DFT results

- LaNi₆Si₄ (No. 187): DFT-r2SCAN lanthanum 5d density of states at the Fermi energy per eV per lanthanum atom 0.67, lanthanum 4f density of states at the Fermi energy per eV per lanthanum atom 0.061, nickel 3d density of states at the Fermi energy per eV per nickel atom 0.56, silicon 3p density of states at the Fermi energy per eV per silicon atom 0.31
- Au₉ZnIn₂ (No. 2): DFT-r2SCAN gold 5d density of states at the Fermi energy per eV per gold atom 0.071, zinc 3d density of states at the Fermi energy per eV per zinc atom 0.004, indium 5s density of states at the Fermi energy per eV per indium atom 0.10, indium 5p density of states at the Fermi energy per eV per indium atom 0.39
- ordered Mg₀.₇₅Zn₀.₂₅Zr₃ (No. 123): DFT-r2SCAN zirconium 4d density of states at the Fermi energy per eV per zirconium atom 0.95, zinc 3d density of states at the Fermi energy per eV per zinc atom 0.013
- Ir₇Si (No. 225): DFT-r2SCAN iridium 5d density of states at the Fermi energy per eV per iridium atom 0.57, silicon 3p density of states at the Fermi energy per eV per silicon atom 0.038